First-principles data

- YPtSbO6 (10-12) in P-31c: DFT (r2SCAN) (remark: on (10−12), O next to Pt, H to O) energy of H2O fragments coadsorbed on neighboring sites, in the trial's functional -2.17 eV